Computed values

compound & method & V-Cl distance (reacting bond in the first reactant) [Å] & V-Cl Mayer bond order (reacting bond in the first reactant) & Hirshfeld charge on the V in the first reactant [e] & H-O distance (reacting bond in the second reactant) [Å] & H-O Mayer bond order (reacting bond in the second reactant) \\
\hline
homogeneous gas-phase protolytic reaction between VCl4 and H2O2 producing V(OOH)Cl3 and HCl & ωB97X-D3(BJ) & 2.12 & 1.20 & 0.34 & 0.97 & 0.98 \\